{"formula": "trigonal RbMgSbI6", "sg": "P312", "case": "pressure: 4 GPa", "xc": "GGA-PBEsol", "frequency of the lowest Γ-point optical mode (negative values denote imaginary frequencies) [cm-1]": -30.02, "mean high-frequency relative permittivity": 5.599, "n_avg (long-wavelength limit, mean over directions)": 2.366, "optical birefringence (extraordinary minus ordinary)": -0.115}